* dissociation of Al(N(CH3)2)2(Me-amd)* into Al(N(CH3)2)(Me-amd)* and N(CH3)2* on Al/Ni-terminated NiAl(110), Me-amd: N,N'-dimethylacetamidinate: rev-vdW-DF2 length of the breaking Al-N bond in the transition state 2.81 Å, magnitude of the TS imaginary frequency with the slab atoms held fixed 51 cm^-1, total net Bader charge of the adsorbed species in the TS geometry -0.32 e, ΔZPE‡ (forward) -0.08 eV
* reaction AlH3(N(CH3)3)* → AlH3* + N(CH3)3* on Al-terminated θ-CuAl2(001) precovered with 21.9 Cu per nm², lateral cell area: 1.46 nm²: rev-vdW-DF2 (remark: the layer has a lower arrangement that the search missed; the barrier may be far too high, as the path may not begin at the reactant's lowest pose; the surface itself rearranges; counts from the reactant's rearranged layer; the top may be too high, as its layer is in a higher form than the reactant's; the layer is metastable) length of the breaking Al-N bond in the transition state 3.63 Å, magnitude of the TS imaginary frequency with the slab atoms held fixed 44 cm^-1, total net Bader charge of the adsorbed species in the TS geometry 0.30 e, ΔZPE‡ (forward) -0.09 eV